Computed values

Formula	Symmetry	System	Method	Remark	Result
Ge(111) with a full layer of Cl, one on each top Ge atom	-	etch step (*Ge)GeCl3 + *Ge-Cl → *Ge-*Ge + GeCl4(g), where the two that stay were already bonded before the step (GeCl4 leaving, with a neighbour's Cl; once the site has reacted with 2 HCl), periodic surface cell, 1.25 nm² in area	RPBE//r2SCAN+rVV10	r2SCAN+rVV10 missed its lab check on desorption; includes the strain of a crowded layer	reaction energy including product desorption -2.06 eV
alpha-As2Te3	C2/m	interstitial Pt	r2SCAN+rVV10	-	net atomic charge of Pt from Bader analysis, defect charge state +4 -0.34 e; net atomic charge of Pt from Bader analysis, defect charge state +3 -0.31 e; net atomic charge of Pt from Bader analysis, defect charge state +2 -0.34 e; net atomic charge of Pt from Bader analysis, defect charge state 0 -0.47 e
V at the Σ5 symmetric tilt grain boundary on the (310) plane with [001] tilt axis in fcc Cu	-	Γ = 1/0.81 atoms/nm²	RPBE	the same calculation in r2SCAN missed its lab check	ΔE_seg for the most stable segregation site, bulk Cu substitutional reference (negative = attractive) -0.46 eV
α-Al2O3	R-3c	Si on Al's site, net spin 1 μB at charge 0 and 0 μB at charge -1, in a metastable form at charge -1	DFT (r2SCAN)	one charge is never the lowest (negative U)	mass-weighted lattice relaxation ΔQ between the 0 and -1 charge states 1.66 amu^½ Å; ΔR_max between charge states 0 and -1 0.17 Å
single Cr adatom on one-layer MoTe₂	-	-	rev-vdW-DF2	the same calculation in r2SCAN+rVV10 missed its lab check on barriers; a closer site of lower spin may have been missed	activation energy for adatom hopping along the easiest direction 0.212 eV
interstitially incorporated Ni in amorphous GeSe	-	q = +1 e, averaged over the simulation cells	DFT (r2SCAN)	a learned potential made the glass	QTAIM charge of Ni at the transition state of migration 0.32 e; total magnetisation at the diffusion saddle point 1 μB; shortest interatomic distance to Ni at the migration transition state 2.27 Å; E_strain(TS) of the amorphous host, migration 0.83 eV
4H-SiC	P6₃mc	Ba-on-C substitution, 4H phase, 1×10²⁰ defects/cm³ on C h sites, +2 charge state, spin moment 2 μB each, excluding scattering by free carriers, isotropic average	r2SCAN + T-matrix and Boltzmann transport	this method missed its lab check on dopants that give free carriers; the defect's scattering is probably a little low; leaves out scattering by the defect's spin or reorientation	κL reduction at 300 K 70 %; increase in thermal resistivity at 300 K 5.3 m K/kW
monoclinic ZrO₂	-	Ti–Hf defect pair (Ti_Zr–Hf_Zr), charge -1, spin 1/2, about C1 symmetry, nucleus: Zr with 7 O at 2.06 to 2.29 Å, 3.43 Å from the atom with the most spin	DD-PBE0 on HSE06 geometries	not checked against measurements	CQ(⁹¹Zr) -20.1 MHz
NiCl₂* → NiCl* + Cl* on Al-precovered Al/Ni-terminated NiAl(110) (12.8 Al/nm²)	-	slab area 0.94 × 10⁻¹⁴ cm² per cell	harmonic transition-state theory on optB88-vdW//rev-vdW-DF2	the same calculation in rev-vdW-DF2 missed its lab check on clean surfaces' barriers; the surface itself rearranges	log10 of the reverse rate coefficient in s⁻¹ per surface site at 300 °C, for unit coverages of the reacting species 7.6
hexagonal La₂O₃	-	Y–Hf defect pair (Y_La–Hf_La), charge 0, spin 1/2, about C1 symmetry, nucleus: La with 7 O at 2.37 to 3.14 Å, with the most spin	DD-PBE0 on HSE06 geometries	the isotropic part lacks core polarization	isotropic hyperfine constant a_iso of ¹³⁹La 55.3 MHz; lanthanum-139 axial hyperfine parameter b (with A∥ = a + 2b) 8.04 MHz
hydroxylated β-Ga₂O₃(010) at a terminal OH coverage of 5.8 nm⁻² and a bridging OH coverage of 5.8 nm⁻²	-	surface O atom (bonded to 2 Ga; accepting an H bond from N, accepting an H bond from O; 1.7 Å below the adsorbate-free surface's top heavy atom) beside reacted HfCp(NMe2)3 (turned into C11H25HfN3 (with H2 from the slab, on O)), 0.73 nm⁻² coverage	r2SCAN on r2SCAN+rVV10 geometries	other products may be lower	ground-state q_Bader(O) -1.27 e; Bader atomic charge q(O) in the core-hole final state, hole charge counted -0.77 e
breaking of the Mo-O bond in a cluster model of MoO₃, MoO₂(OH)-OMoO₂OH, on reaction with HBr in the aqueous phase	-	via initial addition of the incoming ligand to the metal, 1 M etchant as a preformed complex, 3 added explicit waters	ωB97M-V/SMD//B3LYP-D4	this method missed its lab check; the vibrations don't confirm a saddle; includes the metal's uptake of water; the metal may hold too few waters; forms with a further bridge, which can be much lower, were left out	ΔE_elec of the Mo–O bond-breaking transition state TS2 vs. separated reactants -38.9 kJ mol⁻¹
amorphous indium-gallium oxide (1:5 In:Ga)	-	metal with the most spin at an O vacancy (charge +1)	LAK on r2SCAN geometries	not checked against measurements; a learned potential made the glass; the isotropic part lacks core polarization; such forms are almost never the stable ones; some sites may ionize in a larger cell; some sites aren't minima in HSE06	mean isotropic ⁶⁹Ga hyperfine coupling constant over 22 sites where that is Ga 2108 MHz; min. A_iso(⁶⁹Ga) of 22 sites where that is Ga 1114 MHz; maximum isotropic ⁶⁹Ga HFC over 22 sites where that is Ga 4158 MHz; 1σ scatter of the gallium-69 isotropic hyperfine interaction over 22 sites where that metal is Ga 860 MHz; isotropic ⁶⁹Ga hyperfine coupling (mean over the 19 sites where it's bonded to 3 O) 2181 MHz
interstitially incorporated Mn in amorphous HfSiO₄	-	q = 0, average of the lowest-energy sites of the cells	r2SCAN+rVV10 on r2SCAN geometries	not checked against measurements; a learned potential made the glass	E_sol (ref. bulk Mn) 0.79 eV; solution energy relative to a free Mn atom -2.66 eV
GeH₂(GeH₃)-GeH₃ + H₂O₂ reaction in water (Ge–Ge bond oxidation, Ge cluster model)	-	one-step oxidation, [etchant] = 1 M, 2 extra explicit H2O	r2SCAN-D4/SMD//B3LYP-D4	this method missed its lab check; another saddle is lower in this method; ωB97M-V's barriers for Ge and SiGe are far above those from measured etch rates	maximum Gibbs energy rise from the reactants or any minimum to a later transition state at 25 °C 138.8 kJ mol⁻¹; log10 of the reaction rate per bond in 1/s from the Eyring equation at 25 °C with 1 M etchant -11.5
H-passivated Si(100)-2×1 surface made up of H–Si–Si–H dimers	-	band of the bend of SiH bonded to three Si (8 modes per cell) at the reacting site after the step Si-H* + MoOCl4 → Si-MoOCl3* + HCl, computational cell 1.2 nm² in area	r2SCAN+rVV10	the product may have lower forms	intensity-weighted mean harmonic frequency 623 cm^-1; harmonic vibrational frequency upon H-to-D isotopic substitution 458 cm^-1